{"compound": "FeRuZn6", "space_group": "Cmcm", "method": "GAM", "remark": "not the ground state; doubtful: it includes the strain energy of another functional's geometry", "enthalpy of mixing ΔH_mix from the I4/mmm end members RuZn3 and FeZn3 [meV atom⁻¹]": -19.98}